At the DFT-r2SCAN level, AgY₃Zn₂ (101) (P4/mmm, No. 123) (10.1-Å-thick slab) shows a work function of 3.36 eV.
At the DFT-r2SCAN level, AgCoHf₄ (101) (P4/mmm, No. 123) (9.1-Å-thick slab) (remark: doubtful) shows a work function of 3.23 eV.
At the DFT-HSE06 level, AlNi₂P (010) (P2₁/c, No. 14) (13.6-Å-thick slab) shows a work function of 4.74 eV.
At the r²SCAN+SOC level, the (11-20) surface of Ti2GaC (R-3m) (7.6 Å film) shows a work function of 3.25 eV.
According to DFT-r2SCAN, the (110) surface of Hf4MoPd3 (P4/mmm) (4.6 Å film) has a work function of 3.99 eV.
According to r²SCAN+SOC, HfMoSi (10-10) (P-62m, No. 189) (6.1-Å-thick slab) has a work function of 4.11 eV.
According to r²SCAN+rVV10, the (0001) surface of Ni3Au2In2 (R-3m) (13.3 Å film) has a work function of 4.58 eV.
At the DFT-r2SCAN level, AuLaPd₂ (001) (Pmma, No. 51) (6.8-Å-thick slab) shows a work function of 3.75 eV.
At the DFT-HSE06 level, the (001) surface of Ti2VC2 (C2/m) (11.0 Å film) shows a work function of 2.61 eV.
According to DFT-r2SCAN, the (110) surface of MgLa2Al (Fm-3m) (13.5 Å film) has a work function of 3.31 eV.
At the DFT-r2SCAN level, the (10-10) surface of Ti3Cu4Ge2 (P-62m) (5.3 Å film) shows a work function of 3.77 eV.
According to DFT-HSE06, the (100) surface of TaW4 (I4/m) (17.8 Å film) has a work function of 4.37 eV.
According to BEEF-vdW, InNi₄Sn₆ (100) (I-42m, No. 121) (10.1-Å-thick slab) has a work function of 4.54 eV.
According to BEEF-vdW, the (010) surface of La6NSe3S2 (C2/m) (12.3 Å film) has a work function of 3.04 eV.
At the DFT-HSE06 level, Au₂GaZr (110) (Fm-3m, No. 225) (4.6-Å-thick slab) shows a work function of 4.21 eV.
At the DFT (LDA) level, AuMg₈Rh₂ (001) (C2/m, No. 12) (12.4-Å-thick slab) shows a work function of 2.51 eV.